Calculations on AlB5N6 in #156 (at 9 GPa) with DFT (LDA) yield a computed smallest direct gap of 4.436 eV.

Calculations on MgZn3Se4 in P-43m with DFT-HSE06 yield a computed smallest direct gap of 2.600 eV and a hole mass (harmonic mean over directions) of 0.340 m_e.

Calculations on Na2ZrSO6 in #148 with DFT-HSE06 yield a computed smallest direct gap of 4.849 eV.

Calculations on monoclinic benzene (C6H6) in #14 ((001) biaxial strain, ε_∥ = +3%, ε_⊥ = 0) with rVV10 yield a computed smallest direct gap of 4.198 eV.

With DFT-HSE06, we obtain for Cs2InI5 in P4/mmm a computed smallest direct gap of 1.740 eV.

With DFT-HSE06, we obtain for Cs2TlAlCl6 in #225 (+0.75% isotropic strain within the (111) plane) a computed smallest direct gap of 5.247 eV, a hole mass (harmonic mean over directions) of 1.223 m_e, an energy relative to the unstrained cell of 0.197 meV/atom and a mean in-plane stress, positive in tension of 0.176 GPa.

With r²SCAN+rVV10, we obtain for CaSc2O4 in #62 (+4.5% uniaxial strain parallel to [010]) a computed smallest direct gap of 3.976 eV.

Calculations on PbSrZr2O6 in #123 (at 6 GPa) with PBEsol0 yield a computed smallest direct gap of 5.119 eV.

With DFT-r2SCAN, we obtain for La2AgAs2O in #12 (uniaxially strained by +1.6% along [001], zero transverse strain) a computed smallest direct gap of 0.364 eV.

Calculations on Ag2HgSnS2Te2 in #42 with DFT-HSE06 yield a computed smallest direct gap of 0.338 eV.

Calculations on C2P4O4Se3 in #15 with r²SCANh yield a computed smallest direct gap of 1.400 eV.

With DD-r²SCANH, we obtain for CdAl2O4 in #11 a computed smallest direct gap of 5.450 eV.